{"compound": "AlScBeO4", "space_group": "Pnma, No. 62", "method": "r²SCAN", "ΔEf [eV atom⁻¹]": -3.4}